Formula	Space group	Case	Theory	Remark	Result
hexagonal La2O3	P-3m1	N–N defect pair (N_O–N_O), charge +3, spin 1/2, on the O site with 4 La at a mean 2.39 Å and the O site with 4 La at a mean 2.39 Å, about Ci symmetry, nucleus: O with 6 La at 2.35 to 2.87 Å, 4.58 Å from the atom with the most spin, mean of 2 alike	PBEsol on HSE06 geometries	-	isotropic ¹⁷O HFCC -0.89 MHz; anisotropic part b of the ¹⁷O hyperfine interaction (A∥ = a_iso + 2b) -0.82 MHz; ¹⁷O nuclear quadrupole coupling e²Qq/h 1.32 MHz; Voronoi spin population of the atom 0.004 electrons
CuAu-I ordered In0.5Ga0.5As	-	technetium at the gallium position, In and Ga in alternate (001) planes (the real alloy is mostly random), charge 0, atom: Ga with 4 As at 2.48 to 2.50 Å, 4.1 Å from the defect	HSE06 ΔSCF on r²SCAN geometries	such values missed their lab check, which had only other elements; one k-point can split like atoms by about 0.3 eV	ΔEB(Ga 2p) relative to the perfect crystal -0.09 eV
an N vacancy with added 2 H near the interface of Al2SiO5 on GaN(0001)	-	1.5 Å into the GaN from interface 1, the Ga face, (0001), of GaN against Al2SiO5	HISS	one site in one model; the passivant doesn't stay bonded at the defect; the defect moves or rebonds away from this site; includes a wider rearrangement of the stack; an unsure charge correction; the same calculation in HSE06 missed its lab check	E(+5/+3) − EV, with EV of GaN 1.89 eV
reaction Ru(acac)2(CO)2* → Ru(CH3C(O)CHC(CH2)O)(acac)(CO)2* + H* on Ru(10-15) precovered with 1.2 acac per nm²	-	1.69 nm² cell, acac: acetylacetonate	RPBE//rev-vdW-DF2	the reactant is unbound in this method, so this means little	energy barrier for the surface reaction from the adsorbed initial state 0.32 eV
hydroxylated (-111)-oriented monoclinic HfO2 surface with 2.3 × 10¹⁴ terminal and 2.3 × 10¹⁴ bridging OH per cm²	-	band of the bend of OH bonded to Hf (one mode per cell) at the reacting site before the step O-H* + MoF6 → O-MoF5* + HF, 1.3 nm² cell	rev-vdW-DF2	not checked against measurements; other bonds also changed, which the equation doesn't show	infrared intensity per cell for polarization perpendicular to the surface 23 km/mol
reaction Al(N(CH3)2)I2* → AlI2* + N(CH3)2* on Al-terminated D023-ZrAl3(110)	-	-	RPBE//rev-vdW-DF2	-	energy barrier for the surface reaction from the adsorbed initial state 0.54 eV; transition-state energy relative to the gas-phase reactant -0.97 eV
Rh impurity at the Σ5 (310)[001] symmetric tilt grain boundary in face-centered cubic Cu	-	one solute atom per 0.81 nm²	RPBE	only its sign in r2SCAN was checked against measurements	Rice-Wang change in cleavage work per impurity atom (negative when embrittling), impurity at its minimum-energy site on either cleaved surface 0.15 eV
amorphous CaMgSi2O6	-	reaction Si-O + NH3 → Si-NH2 + H-O of one molecule with one Si-O bond, at one 1.62 Å bond picked for a low transition state, with the attacked Si bonded to 4 O, and the leaving O to 1 Si, 2 Mg and 1 Ca at angles of 77°, 96° and 147° to the bond, at the transition state	r²SCAN+rVV10	a learned potential made the glass; other bonds change too; the highest of 3 saddles; the attacked bond doesn't fully break	Si–O distance (attacked atom to leaving atom) 1.71 Å; distance from the molecule-derived N to the attacked Si site 2.62 Å; N(molecule)–H(transferred) distance 2.24 Å; distance between the leaving-group oxygen and the transferring hydrogen 1.02 Å
clean GaSb(110) surface	-	etch step *GaF + HF(g) → *GaF-F + H (on 1 Sb), where F is shared with Ga (HF splitting its H-F bond; once the site has reacted with 1 HF), 1.58 nm² cell	r²SCAN+rVV10	-	dipole change Δμ per cell along the outward surface normal (TS minus starting surface) -0.04 e Å; μ⊥(products adsorbed) − μ⊥(initial surface) per cell, positive toward the vacuum -0.02 e Å
InP(100)-(2×2), ending in P dimers with one H each	-	band of the P-H stretch of PH bonded to two In and P (4 modes per cell), 1.4 nm² cell	r²SCAN+rVV10	not checked against measurements	infrared intensity per cell for polarization perpendicular to the surface 11 km/mol
cubic ordered AlSb0.125As0.875	F-43m	substitutional B impurity at the Sb site (B_Sb), an ordered alloy	r²SCAN with HSE06 band edges	unreliable, as a larger cell changes the relaxation energy greatly	Franck-Condon shift dFC for capture of an electron by a center of charge -1 0.15 eV; average phonon energy for electron capture in charge state -1 44 meV
a single Pb adatom on Al(111)	-	-	r²SCAN+rVV10	-	minimum adatom–Al distance in the ground-state adsorption geometry 2.84 Å; zad − z_top(clean) at the lowest-energy site 2.28 Å; adatom spin moment magnitude (Hirshfeld) at the preferred adsorption site 0.00 μ_B; hcp-site energy referenced to the fcc site 0.006 eV